DFT results

V$_3$Ti$_5$C$_4$ [Cm], neutral Ti vacancy defect (site 4 of 5), 36 atoms per supercell by DFT-PBEsol -> electronic DOS in a window of about ±0.4 eV centered on the Fermi energy 0.745 states/eV per atom